Computed values

| formula | space group | case | method | remark | result | measured |
|---|---|---|---|---|---|---|
| LaPtNiZn | R3m, rhombohedral | - | PET-OMat-S (machine-learned potential) | - | ΔHf -0.66 eV atom⁻¹ | - |
| IBr3Cl4 | Pm, monoclinic | - | HSE06+D3(BJ) | - | GH 3.80 GPa; E_Hill 9.84 GPa; highest zone-center phonon frequency of the computed cell 407.3 cm⁻¹; excess enthalpy over a mechanical mixture of Cm ICl and Cm BrCl 11.26 meV/atom; isotropic Poisson ratio (VRH) 0.296 | - |
| W3Fe | R-3m, rhombohedral | - | PET-OMat-S (machine-learned potential) | - | volume 14.8 Å^3/atom | - |
| Sr2MgTeO6 | C2/m, monoclinic | - | DFT (PBEsol) | - | calculated energy gap 2.73 eV | - |
| Na2MnSnS4 | I-4, tetragonal | +2% biaxial strain in the (001) plane | PBE0 | - | calculated energy gap 3.67 eV | unstrained NaSn0.5Mn0.5S2 (alloy, trigonal, R-3m): band gap 0.7 eV |
| GaPV2O8 | C2/m, monoclinic | on the lattice of AlGaV2O8 | DFT (PBEsol) | - | electronic DOS in a window of about ±0.4 eV centered on the Fermi energy 0.407 states/eV per atom; spin polarization P close to the Fermi level 90.11 %; largest local magnetic moment (spin contribution) 0.694 μB | - |
| MgTiRuIr | F-43m | - | DFT-LDA | - | electronic DOS in a window of about ±0.2 eV centered on the Fermi energy 0.694 states/eV per atom; Fermi velocity averaged over the Fermi surface 4.447 10⁵ m/s; GH 93.15 GPa; E_Hill 244.2 GPa; elastic stiffness constant C11 333.0 GPa; elastic stiffness constant C12 156.2 GPa | - |
| AlBNP | Pmc21, orthorhombic | +2% biaxial strain in the (001) plane | DFT (PBEsol) | - | volume 11.8 Å^3/atom | - |
| In3Ga3P5As | P3m1, trigonal | - | r2SCAN meta-GGA | - | volume 23.4 Å^3/atom | - |
| BeZn2OTe2 | P63mc, hexagonal | - | HSE06 hybrid DFT | - | calculated Eg^dir 0.425 eV; hole effective mass (harmonic mean over directions) 0.343 m_e | - |
| ZrTi3S8 | R-3m | at 6 GPa | DFT (PBEsol) | without LO-TO splitting | highest-frequency Γ mode without LO–TO splitting 398 cm⁻¹ | - |
| SrCaGa2 | Amm2 | - | HSE06 hybrid DFT | - | electronic DOS in a window of about ±0.2 eV centered on the Fermi energy 0.389 states/eV per atom; Fermi velocity averaged over the Fermi surface 6.221 10⁵ m/s | - |
| Mg3WP3 | Cmcm | - | r2SCAN meta-GGA | - | ΔHf -0.19 eV atom⁻¹ | - |
| MgHfAsP | P2/m, monoclinic | - | PET-OMat-S (machine-learned potential) | - | volume 19.9 Å^3/atom | - |
| PdCo2Sn4 | R-3m | - | SevenNet-0 (machine-learned potential) | - | elastic stiffness constant C44 43.96 GPa; isotropic Poisson ratio (VRH) 0.372; longitudinal acoustic velocity (polycrystalline average) 4.303 km s⁻¹; polycrystalline transverse sound velocity 1.944 km s⁻¹; Debye temperature derived from elastic moduli 242.8 K | - |
| Mg2Cd3O5 | I4/mmm | on the lattice of Mg2Zn3O5 | r2SCAN meta-GGA | - | calculated energy gap 0.98 eV | - |
| ScTaAl4 | F-43m, cubic | - | HSE06 hybrid DFT | - | calculated energy gap 0.00 eV | - |
| Mn3Co | Pmmm, orthorhombic | - | SevenNet-0 (machine-learned potential) | - | ΔHf -0.06 eV atom⁻¹ | - |
| YOs | P63/mmc | - | optB88-vdW | - | calculated energy gap 0.00 eV | - |
| half-Heusler NbIrSn | - | - | rSCAN | - | volume 19.8 Å^3/atom | - |
| VMoPd | P4/nmm, tetragonal | - | HSE06 hybrid DFT | - | ΔHf -0.20 eV atom⁻¹ | - |
| Hf2MoPd | P4/mmm | - | revTPSS | - | electronic DOS in a window of about ±0.2 eV centered on the Fermi energy 0.660 states/eV per atom; Fermi velocity averaged over the Fermi surface 4.149 10⁵ m/s | - |
| ordered Cd0.5Hg0.25Zn0.25Se0.25S0.75 | Pmm2, orthorhombic | - | HSE06 hybrid DFT | - | mean S–neighbor distance (4 nearest neighbors) 2.522 angstrom | - |
| CaSc2In3 | P4/mmm, tetragonal | - | DFT (PBEsol) | - | electronic DOS in a window of about ±0.2 eV centered on the Fermi energy 0.745 states/eV per atom; GH 23.16 GPa; E_Hill 61.34 GPa; elastic stiffness constant C11 64.81 GPa; elastic stiffness constant C12 55.00 GPa; elastic stiffness constant C13 54.11 GPa | - |